Within r2SCAN, Au<sub>3</sub>Ge<sub>2</sub>Si<sub>3</sub>P<sub>6</sub> (space group I-43m) is found to have a density of 6.37 g/cm³.
W<sub>3</sub>O<sub>5</sub>(PO<sub>4</sub>)<sub>2</sub> (space group P-1) was studied in r2SCAN+rVV10, where its bulk modulus equals 82 GPa.
A (210)-oriented surface of rock-salt tin arsenide (space group Fm-3m) was studied in r2SCAN, where its surface energy equals 0.51 J/m².
Within HSE06, AcVO<sub>4</sub> (space group P2<sub>1</sub>/c) is found to have a calculated band gap of 5.29 eV.
Ca<sub>2</sub>LaGeN (space group P4/mbm) (temperature: 300, bands: hse06, doping: 20) was studied in Boltzmann transport at a constant relaxation time (r2SCAN's bands fitted to HSE06's, with spin-orbit coupling), where its Seebeck coefficient with 10²⁰ electrons per cm³ at 300 K from the bands alone equals -66 μV/K, its conductivity mass with 10²⁰ electrons per cm³ at 300 K equals 0.25 mₑ, its complexity factor with 10²⁰ electrons per cm³ at 300 K equals 2.8, its Seebeck coefficient with 10²⁰ holes per cm³ at 300 K from the bands alone equals 74 μV/K, its conductivity mass with 10²⁰ holes per cm³ at 300 K equals 0.20 mₑ and its complexity factor with 10²⁰ holes per cm³ at 300 K equals 4.6.
Within r2SCAN+rVV10, Ba6PdTi2O11 (space group Immm) is found to have a bulk modulus of 116 GPa.
scandium monotelluride (space group P6<sub>3</sub>/mmc) was studied in r2SCAN+rVV10, where its formation energy equals -1.35 eV per atom.
Within r2SCAN, cobalt monogermanide (space group P-62m) is found to have an energy above competing phases of 31 meV/atom and a states at Fermi level of 0.27 per eV per atom.
Pd<sub>16</sub>B<sub>3</sub> (space group C2/c) was studied in r2SCAN, where its bulk modulus equals 173 GPa.
La<sub>2</sub>CuSbS<sub>5</sub> (space group Pnma) was studied in r2SCAN+rVV10, where its volume equals 22.0 Å³ per atom.
HgCdAs2P2 (space group Pc) was studied in r2SCAN+rVV10 with the gap of HSE06, with independent particles, where its film's extinction coefficient k at 365 nm equals 1.72 and its film's refractive index n at 365 nm equals 3.46.
Ba3GeO (space group Pnma) was studied in r2SCAN, where its electronic permittivity equals 13.63, its lowest optical vibration at Γ equals 33 cm⁻¹, its highest vibration at Γ, with the longitudinal shift equals 297 cm⁻¹ and its mean frequency of the polar vibrations equals 87 cm⁻¹.